Calculated properties

Task: estimate the the Boltzmann equation for a metal (r²SCAN, scaled by Ziman's formula, with PBEsol's spin-orbit correction) result for Sc5As2Te4 [P2/m] (spin-orbit: if heavy).
Answer: phonon-limited resistivity at 77 K by Ziman's formula in r2SCAN, with any correction for spin-orbit coupling 4.63 μΩ cm

Q: What does the Boltzmann equation for a metal (r²SCAN, scaled by Ziman's formula, with PBEsol's spin-orbit correction) give for Mg2HfN2 [R-3m] (spin-orbit: if heavy)?
A: The phonon-limited resistivity at 77 K by Ziman's formula in r2SCAN, with any correction for spin-orbit coupling is 1.20 μΩ cm.

Task: estimate the the Boltzmann equation for a metal (r²SCAN, scaled by Ziman's formula, with PBEsol's spin-orbit correction) result for TaV2P [Cmcm].
Answer: phonon-limited resistivity at 77 K by Ziman's formula in r2SCAN, with any correction for spin-orbit coupling 3.97 μΩ cm

Q: What does the Boltzmann equation for a metal (r²SCAN, scaled by Ziman's formula, with PBEsol's spin-orbit correction) give for Lu4As3Se [Cmmm] (spin-orbit: if heavy)?
A: The phonon-limited resistivity at 77 K by Ziman's formula in r2SCAN, with any correction for spin-orbit coupling is 2.69 μΩ cm.

Task: estimate the the Boltzmann equation for a metal (r²SCAN, scaled by Ziman's formula, with PBEsol's spin-orbit correction) result for Ta3B2 [P4/mbm].
Answer: phonon-limited resistivity at 77 K by Ziman's formula in r2SCAN, with any correction for spin-orbit coupling 1.04 μΩ cm

Q: What does the Boltzmann equation for a metal (r²SCAN, scaled by Ziman's formula, with PBEsol's spin-orbit correction) give for AcInGa [P63mc] (spin-orbit: if heavy)?
A: The phonon-limited resistivity at 77 K by Ziman's formula in r2SCAN, with any correction for spin-orbit coupling is 18.92 μΩ cm.

Q: What does the Boltzmann equation for a metal (r²SCAN, scaled by Ziman's formula, with PBEsol's spin-orbit correction) give for Hf2BTe MAX phase (spin-orbit: if heavy)?
A: The phonon-limited resistivity at 77 K by Ziman's formula in r2SCAN, with any correction for spin-orbit coupling is 4.86 μΩ cm.

Q: What does the Boltzmann equation for a metal (r²SCAN, scaled by Ziman's formula, with PBEsol's spin-orbit correction) give for ordered Hf0.5Zr0.5Os [P4/mmm] (spin-orbit: if heavy)?
A: The phonon-limited resistivity at 77 K by Ziman's formula in r2SCAN, with any correction for spin-orbit coupling is 0.67 μΩ cm.

Q: What does the Boltzmann equation for a metal (r²SCAN, scaled by Ziman's formula, with PBEsol's spin-orbit correction) give for mitrofanovite Pt3Te4?
A: The phonon-limited resistivity at 77 K by Ziman's formula in r2SCAN, with any correction for spin-orbit coupling is 4.56 μΩ cm.

Q: What does the Boltzmann equation for a metal (r²SCAN, scaled by Ziman's formula, with PBEsol's spin-orbit correction) give for AcCd2Al2 [I4/mmm] (spin-orbit: if heavy)?
A: The phonon-limited resistivity at 77 K by Ziman's formula in r2SCAN, with any correction for spin-orbit coupling is 2.32 μΩ cm.

Task: estimate the the Boltzmann equation for a metal (r²SCAN, scaled by Ziman's formula, with PBEsol's spin-orbit correction) result for Nb3Re2N4 [P63/mmc] (spin-orbit: if heavy).
Answer: phonon-limited resistivity at 77 K by Ziman's formula in r2SCAN, with any correction for spin-orbit coupling 3.93 μΩ cm

Task: estimate the the Boltzmann equation for a metal (r²SCAN, scaled by Ziman's formula, with PBEsol's spin-orbit correction) result for SrPt2AuO6 [Cmmm] (spin-orbit: if heavy).
Answer: phonon-limited resistivity at 77 K by Ziman's formula in r2SCAN, with any correction for spin-orbit coupling 15.15 μΩ cm

Q: What does the Boltzmann equation for a metal (r²SCAN, scaled by Ziman's formula, with PBEsol's spin-orbit correction) give for CaIrSi [P4/nmm] (spin-orbit: if heavy)?
A: The phonon-limited resistivity at 77 K by Ziman's formula in r2SCAN, with any correction for spin-orbit coupling is 3.61 μΩ cm.

Task: estimate the the Boltzmann equation for a metal (r²SCAN, scaled by Ziman's formula, with PBEsol's spin-orbit correction) result for YThH4 [P4/mmm] (spin-orbit: if heavy).
Answer: phonon-limited resistivity at 77 K by Ziman's formula in r2SCAN, with any correction for spin-orbit coupling 2.00 μΩ cm

Task: estimate the the Boltzmann equation for a metal (r²SCAN, scaled by Ziman's formula, with PBEsol's spin-orbit correction) result for Li2PtGe [F-43m] (spin-orbit: if heavy).
Answer: phonon-limited resistivity at 77 K by Ziman's formula in r2SCAN, with any correction for spin-orbit coupling 2.41 μΩ cm

Task: estimate the the Boltzmann equation for a metal (r²SCAN, scaled by Ziman's formula, with PBEsol's spin-orbit correction) result for La4Ir2Sn3Ge2 [C2/m].
Answer: phonon-limited resistivity at 77 K by Ziman's formula in r2SCAN, with any correction for spin-orbit coupling 49.58 μΩ cm

Q: What does the Boltzmann equation for a metal (r²SCAN, scaled by Ziman's formula, with PBEsol's spin-orbit correction) give for K2Mo3ReO12 [R-3m] (spin-orbit: if heavy)?
A: The phonon-limited resistivity at 77 K by Ziman's formula in r2SCAN, with any correction for spin-orbit coupling is 1.24 μΩ cm.

Task: estimate the the Boltzmann equation for a metal (r²SCAN, scaled by Ziman's formula, with PBEsol's spin-orbit correction) result for TaNb2Mo3 [P-3m1] (spin-orbit: if heavy).
Answer: phonon-limited resistivity at 77 K by Ziman's formula in r2SCAN, with any correction for spin-orbit coupling 0.65 μΩ cm

Q: What does the Boltzmann equation for a metal (r²SCAN, scaled by Ziman's formula, with PBEsol's spin-orbit correction) give for fluorite-type PtSn2 (spin-orbit: if heavy)?
A: The phonon-limited resistivity at 77 K by Ziman's formula in r2SCAN, with any correction for spin-orbit coupling is 3.02 μΩ cm.

Q: What does the Boltzmann equation for a metal (r²SCAN, scaled by Ziman's formula, with PBEsol's spin-orbit correction) give for RbY4BiTe4 [R3m] (spin-orbit: if heavy)?
A: The phonon-limited resistivity at 77 K by Ziman's formula in r2SCAN, with any correction for spin-orbit coupling is 13.54 μΩ cm.

Task: estimate the the Boltzmann equation for a metal (r²SCAN, scaled by Ziman's formula, with PBEsol's spin-orbit correction) result for SrHfZr2N4 [R3m].
Answer: phonon-limited resistivity at 77 K by Ziman's formula in r2SCAN, with any correction for spin-orbit coupling 3.60 μΩ cm

Q: What does the Boltzmann equation for a metal (r²SCAN, scaled by Ziman's formula, with PBEsol's spin-orbit correction) give for Y3BiTe2 [Immm] (spin-orbit: if heavy)?
A: The phonon-limited resistivity at 77 K by Ziman's formula in r2SCAN, with any correction for spin-orbit coupling is 7.41 μΩ cm.

Q: What does the Boltzmann equation for a metal (r²SCAN, scaled by Ziman's formula, with PBEsol's spin-orbit correction) give for Sc3Sb2Te [Immm]?
A: The phonon-limited resistivity at 77 K by Ziman's formula in r2SCAN, with any correction for spin-orbit coupling is 2.94 μΩ cm.

Q: What does the Boltzmann equation for a metal (r²SCAN, scaled by Ziman's formula, with PBEsol's spin-orbit correction) give for BaPt3Zn2 [P6/mmm] (spin-orbit: if heavy)?
A: The phonon-limited resistivity at 77 K by Ziman's formula in r2SCAN, with any correction for spin-orbit coupling is 2.57 μΩ cm.